DFT results

Formula, System, Theory, Remark, Vacuum-referenced Hf 4f7/2 core-level binding energy calibrated against one experimental peak [eV]
"chlorinated monoclinic HfO2(-111), with 2.3 terminal Cl and 6.9 bridging Cl per nm²", surface Hf atom (bonded to 5 O and 2 Cl; 2.3 Å below the surface's top heavy atom; one of 3 alike), PBEsol ΔSCF on r²SCAN+rVV10 geometries, "its lab check passed, but had no case like this; its calibration, in a metal, may not carry over; less sure for a transition metal in a compound", 22.30